Calculations on gaseous In(OCH3)3 with RPBE//r2SCAN+rVV10 (remark: only r2SCAN+rVV10 has a lab check's verdict) yield an E_dim per dimer (negative = bound) of -1.35 eV.
Calculations on gaseous AlBr3 with ωB97M-V//r2SCAN+rVV10 (remark: only r2SCAN+rVV10 has a lab check's verdict) yield an E_dim per dimer (negative = bound) of -1.25 eV.
Calculations on gaseous GaF(C2H5)2 with ωB97M-V//r2SCAN+rVV10 (remark: only r2SCAN+rVV10 has a lab check's verdict) yield an E_dim per dimer (negative = bound) of -1.75 eV.